r²SCAN predicts that IrCo<sub>2</sub>PtAl<sub>4</sub> [R-3m] has an average DOS within approximately ±0.2 eV of the Fermi level of 0.245 states/eV per atom, a near-E<sub>F</sub> spin polarization of 28.99 % and a maximum atom-resolved spin moment of 1.129 μ_B. HSE06+D3 predicts that C<sub>22</sub>H<sub>8</sub>S<sub>6</sub> [P-1] (at 0.5 GPa) has a calculated E<sub>g</sub> (direct) of 1.514 eV. LAK predicts that SnHg<sub>5</sub>S<sub>6</sub> [P2/m] has an average DOS within approximately ±0.4 eV of the Fermi level of 0.175 states/eV per atom. HSE06 gives Ag<sub>2</sub>InF<sub>5</sub> [Cmcm] a calculated band gap E<sub>g</sub> of 2.9 eV. PET-OMat-S (machine-learned potential) predicts that La<sub>2</sub>PtNi [Pmc2<sub>1</sub>] has a mean atomic volume of 24 Å³/atom. HSE06 gives MoInO<sub>4</sub> [P-3m1] a calculated band gap E<sub>g</sub> of 4.7 eV. r²SCAN gives Lu4ScAl5 [P4/mmm] a mean atomic volume of 21 Å³/atom. r²SCAN gives Pd<sub>2</sub>Cu<sub>2</sub>Sn [C2/m] (+3% biaxial strain in the (001) plane) an average DOS within approximately ±0.2 eV of the Fermi level of 0.375 states/eV per atom, a strain energy per atom of 6.976 meV per atom and an average in-plane stress (σ<sub>xx</sub> + σ<sub>yy</sub>)/2 (tensile > 0) of 2.972 GPa. HSE06 gives CoCu3 [Cmmm] (on the lattice of CoPt3) an average DOS within approximately ±0.2 eV of the Fermi level of 0.284 states/eV per atom, a near-E<sub>F</sub> spin polarization of -14.14 % and a maximum atom-resolved spin moment of 2.411 μ_B. r²SCAN predicts that Ti<sub>2</sub>Fe<sub>2</sub>RhNiAl<sub>2</sub> [P-4m2] (remark: doubtful: it includes the strain energy of another functional's geometry) has a formation energy of -0.6 eV/atom. MACE-MPA-0 (machine-learned potential) gives Ti<sub>2</sub>Nb<sub>4</sub>Mo<sub>8</sub>AlAg [C2/m] (+1.6% uniaxial strain along [100]) a mean atomic volume of 17 Å³/atom. PBEsol gives MnWN<sub>2</sub> [P6<sub>3</sub>/mmc] a K<sub>0</sub> of 314 GPa. HSE06 predicts that Cd<sub>2</sub>V<sub>3</sub>O<sub>8</sub> [C2/m] (remark: doubtful: it includes the strain energy of another functional's geometry) has a formation energy of -2.2 eV/atom. HSE12s predicts that BaGdGe<sub>2</sub> [Cmcm] has a net magnetic moment μ of 2.0 Bohr magnetons per atom. r²SCAN predicts that SnGe2 [P6222] has a volumetric mass density of 6.730 g/cm³, an average nearest-neighbor distance ⟨d<sub>NN</sub>⟩ of 3.025 Å, a unit-cell parameter a of 5.360 Å, a c-axis length of 7.854 Å and an average of the 10 shortest interatomic distances from the Sn site of 3.077 Å. rev-vdW-DF2 predicts that ZrSn<sub>2</sub>S<sub>4</sub>Se<sub>2</sub> [Cm] (+2.4% uniaxial strain along [010], other dimensions held) has an electron band mass of 0.51 m_e.